DFT results

[r2SCAN+rVV10] Pt2IrO6 [C2/m]: field gradient Vzz (Ir) = 35.0 ×10²¹ V/m², field gradient's asymmetry (Ir) = 0.20, quadrupole coupling size (Ir) = 690 MHz, highest NQR line (Ir) = 347 MHz
[r²SCAN] ScPt2Cu [I4/mmm]: field gradient Vzz (Pt) = 25.2 ×10²¹ V/m², field gradient's asymmetry (Pt) = 0.00